Calculations on the reaction Ti-O + H2 → Ti-H + H-O of one molecule with one Ti-O bond in a-TiO2 (at one 1.82 Å bond picked for a low product, with the attacked Ti bonded to 5 O, and the leaving O to 2 Ti at an angle of 146° to the bond, with the molecule beside it, before it reacts) with r²SCAN+rVV10 (remark: a learned potential made the glass; other bonds change too) yield a distance from the attacked Ti to the leaving O of 1.95 Å, a distance from the attacked Ti to the molecule's attacking H of 2.08 Å, a distance from the molecule's attacking H to the transferred H of 0.76 Å and a distance from the leaving O to the transferred H of 2.42 Å.